- clean NiO(100) with adsorbed CF$_{2}$, coverage 0.73 per nm², intact: r2SCAN+rVV10 (remark: no Hubbard U) shortest bond from adsorbate C to surface Ni 1.94 Å, shortest bond from adsorbate C to surface O 1.41 Å, largest change in C-F bond length on adsorption 0.104 Å